Simulation summary

At the WC level, TiIr (P4/mmm) (-2.4% uniaxial strain along [001], other dimensions held) shows a DOS within ~0.2 eV of E_F of 0.975 states/eV per atom, an average Fermi velocity of 4.302 10⁵ m/s and an axial stress under uniaxial loading (tensile positive) of -8.869 GPa. At the PBEsol level, InAl5SbAs5 (Pmm2) shows a bulk modulus of 66 GPa. At the PET-MAD-S 1.6 (machine-learned potential) level, Rh3NbB (Pm-3m, no. 221) shows a volume of 13.6 Å^3/atom. At the HSE12s level, Rh7Zn (Fm-3m) (remark: without LO-TO splitting) shows a highest Γ-point phonon frequency of 258 1/cm. At the r2SCAN level, Pb3Mg2Se2Te3 (R3m) (remark: doubtful) shows a CBM effective mass of 0.22 m₀. According to PBEsol, Co4FeMn3 (I4/mmm, no. 139) (remark: doubtful) has a volume of 10.4 Å^3/atom. According to r2SCAN, monoclinic nickel tungstate (+1.5% [010] uniaxial strain) has a net magnetization of 0.33 μB/atom. At the GFN1-xTB (tight binding) level, TiW2S5Te (Cm, no. 8) (remark: doubtful: it relaxed to a cell whose proportions differ from the given one's by over 8%) shows a volume of 17.2 Å^3/atom.